When sodium-site cadmium in K2NaCl3 (space group P-3m1) (1-in-4 replacement) is calculated with PBE, the lattice constant a is 4.378 Å, the lattice constant c is 10.72 Å, the mean distance from the doped site to its 6 nearest neighbours is 3.053 Å and the change in volume per atom is 1.905 %.